crystal & symmetry & theory & lowest optical phonon at the zone centre (negative if imaginary) [cm⁻¹] \\
\hline
Lu3Ru2Zn4 & C2/m & PET-OMat-S (machine-learned potential) & 52.16 \\